Computed values

Sc$_4$Mg$_{23}$ [F$\bar{4}$3m, cubic]
functional: DFT-r2SCAN
volume: 23.0 Å³/atom

ZnO [I$\bar{4}$3m, cubic]
functional: DFT-HSE06
computed least direct gap: 2.98 eV
density: 4.52 g/cm³
energy above competing phases: 119 meV/atom
experiment: ZnO (P63mc): band gap 3.25 eV (direct); ZnO (hexagonal (6mm), P63mc): density 5.68 g/cm³ (single crystal)